orthorhombic ZrGaAl [Pnma, no. 62], neutral Zr-on-Ga antisite (Zr_Ga), 24-atom cell, μi = μi(pure element) / SevenNet-l3i5 (machine-learned potential) / ΔEf 2.21 eV